DFT results

We ran r2SCAN on tetragonal Ni2Pd3 in P4/nmm, tetragonal and found that its theoretical density is 10.89 g/cm3, its energy relative to the most stable decomposition products is 11 meV per atom, its cohesive energy (E_coh) is 4.33 eV atom⁻¹ and its density of states at the Fermi energy is 0.76 per eV per atom. When NiP2O6 in C2/c is calculated with r2SCAN+U, the bulk modulus is 77 GPa. When orthorhombic Fe5Pd6Pt7 in Pmm2, orthorhombic is calculated with r2SCAN, the heat of formation is -0.24 eV atom⁻¹. When triclinic RbCuCoF6 in P1, triclinic is calculated with r2SCAN+U, the bulk modulus is 39 GPa. When rhombohedral Mg6CoRu3 in R32, rhombohedral is calculated with r2SCAN, the volume per atom is 16.4 Å3/atom. We ran HSE06 on monoclinic Pt8ReO4(PO4)(SO4)6 in P2, monoclinic and found that its calculated fundamental gap including spin–orbit effects is 1.33 eV. When rhombohedral BiScIrO6 in R3, rhombohedral is calculated with HSE06, the heat of formation is -1.45 eV atom⁻¹. When monoclinic CoGaB in C2/m, monoclinic is calculated with r2SCAN, the theoretical density is 7.03 g/cm3, the energy relative to the most stable decomposition products is 56 meV per atom, the cohesive energy (E_coh) is 4.74 eV atom⁻¹ and the density of states at the Fermi energy is 0.24 per eV per atom. When 4H-Ge(10-10) surface is calculated with r2SCAN, the γ_surf is 1.07 J/m2. As measured, Ge (Fd-3m) has a surface energy of 1.06 J/m² ({111} implied). We ran r2SCAN+rVV10 on monoclinic Ni2Au2Se5 in P2/m, monoclinic and found that its largest local moment is 0.35 μ_B, its magnetization is 0.00 T, its absolute spin polarisation at the Fermi level is 0.00 % and its min(E_non-FM) − E_FM is -5 meV per magnetic atom. When orthorhombic B6As in Cmcm, orthorhombic is calculated with the RPA on formation and cohesion (on r2SCAN's orbitals), the RPA cohesive energy is 5.40 eV atom⁻¹ and the RPA formation energy is -0.20 eV atom⁻¹. We ran r2SCAN+rVV10 on YAgTa2Te6 in P21/m and found that its theoretical density is 8.11 g/cm3, its energy relative to the most stable decomposition products is 164 meV per atom, its cohesive energy (E_coh) is 4.45 eV atom⁻¹ and its density of states at the Fermi energy is 0.41 per eV per atom.